Computed values

Experiment gives AgTaO3 (perovskite type) a density of 9.244 g/cm³ (X-ray cell volume). AgTaO3 (F-43m) was studied in r2SCAN, where its calculated density equals 7.92 g/cc, its energy above the convex hull of competing phases equals 50 meV per atom and its E_coh per atom equals 6.05 eV per atom.
In experiments on MgBr2 (P-3m1), the density is 3.72 g/cm³ (given as specific gravity) and the cohesive energy is 222.9 kcal/mol. Within r2SCAN+rVV10, CdI2-type MgBr2 (P-3m1) is found to have a calculated density of 3.85 g/cc, an energy above the convex hull of competing phases of -929 meV per atom and an E_coh per atom of 3.29 eV per atom.
La2MgZn2 (P4/mbm) (no spin) was studied in r2SCAN, where its calculated density equals 5.33 g/cc, its E_coh per atom equals 2.76 eV per atom and its Fermi-level density of states equals 1.20 per eV per atom.
Within r2SCAN, IrPb (P6_3/mmc) is found to have a calculated density of 15.78 g/cc, an energy above the convex hull of competing phases of 192 meV per atom, an E_coh per atom of 4.78 eV per atom and a Fermi-level density of states of 0.43 per eV per atom.